Simulation summary

- Al$_2$O$_3$ on In$_3$GaZn$_2$O$_8$ (both amorphous), O vacancy with added NH (charge +6; 0.6 Å into the amorphous In3GaZn2O8 from the interface; nearest its centre are H at 0.5 Å, N at 0.5 Å and O at 1.6 Å) in a stack: PBEsol on HSE06 geometries (remark: atoms' shifts narrowly missed their lab check; one small model of the interface; includes a wider rearrangement of the stack; an unsure alignment; atoms move off their sites; the passivant doesn't stay bonded at the defect) initial-state Ga 2p binding-energy shift caused by the defect (one atom 3.4 Å from the defect's centre) 0.63 eV, initial-state Al 2p binding-energy shift caused by the defect (one atom 3.5 Å from the defect's centre) 0.19 eV, initial-state O 1s binding-energy shift caused by the defect (one atom 3.6 Å from the defect's centre) 1.56 eV, initial-state O 1s binding-energy shift caused by the defect (one atom 3.7 Å from the defect's centre) 1.08 eV
- fully strained Al$_{0.25}$Ga$_{0.75}$As on (001) GaAs, Ga on As's site (charge -1; spin moment 1 μB; 4.9 Å into the Al0.25Ga0.75As from the interface; nearest its centre are Ga at 0.0 Å, Ga at 2.4 Å and Al at 2.4 Å) in a stack: PBEsol on HSE06 geometries (remark: atoms' shifts narrowly missed their lab check; one small model of the interface; the alloy is an ordered stand-in; not converged with the cell's size) initial-state Ga 2p binding-energy shift caused by the defect (one atom 2.4 Å from the defect's centre) -0.73 eV, initial-state Al 2p binding-energy shift caused by the defect (one atom 2.4 Å from the defect's centre) -0.86 eV, initial-state Ga 2p binding-energy shift caused by the defect (mean over 2 atoms 2.5 Å from the defect's centre) -0.48 eV, initial-state As 3d binding-energy shift caused by the defect (one atom 3.9 Å from the defect's centre) -0.11 eV, initial-state As 3d binding-energy shift caused by the defect (mean over 5 atoms 4.0 Å from the defect's centre, the lower in value of 2 sorts there) -0.26 eV, initial-state As 3d binding-energy shift caused by the defect (one atom 4.0 Å from the defect's centre, the higher in value of 2 sorts there) -0.11 eV
- pseudomorphic Al0.25Ga0.75N on GaN(0001), N vacancy with added F (charge 0; 2.2 Å into the GaN from the interface at the Ga face (0001) of GaN; nearest its centre are F at 0.0 Å, Ga at 1.9 Å and Ga at 1.9 Å) in a stack: PBEsol on HSE06 geometries (remark: atoms' shifts narrowly missed their lab check; one small model of the interface; the alloy is an ordered stand-in) initial-state Ga 2p binding-energy shift caused by the defect (one atom 3.3 Å from the defect's centre) 0.08 eV, initial-state N 1s binding-energy shift caused by the defect (one atom 3.3 Å from the defect's centre) 0.21 eV, initial-state N 1s binding-energy shift caused by the defect (one atom 3.4 Å from the defect's centre) 0.28 eV, initial-state N 1s binding-energy shift caused by the defect (one atom 3.6 Å from the defect's centre) 0.05 eV
- Al$_2$O$_3$ on (0001) Al$_{0.25}$Ga$_{0.75}$N, N vacancy (charge +1; 4.0 Å into the Al0.25Ga0.75N from the interface at the Ga face (0001) of Al0.25Ga0.75N; nearest its centre are Ga at 1.9 Å, Al at 2.0 Å and Ga at 2.0 Å) in a stack: PBEsol on HSE06 geometries (remark: atoms' shifts narrowly missed their lab check; one small model of the interface; the glass has partly ordered) initial-state Ga 2p binding-energy shift caused by the defect (one atom 1.9 Å from the defect's centre) 0.80 eV, initial-state Al 2p binding-energy shift caused by the defect (one atom 2.0 Å from the defect's centre) 1.05 eV, initial-state Ga 2p binding-energy shift caused by the defect (one atom 2.0 Å from the defect's centre) 0.86 eV, initial-state Al 2p binding-energy shift caused by the defect (one atom 2.1 Å from the defect's centre) 1.03 eV, initial-state N 1s binding-energy shift caused by the defect (mean over 4 atoms 3.1 Å from the defect's centre, the lower in value of 2 sorts there) 0.50 eV, initial-state N 1s binding-energy shift caused by the defect (mean over 2 atoms 3.1 Å from the defect's centre, the higher in value of 2 sorts there) 0.57 eV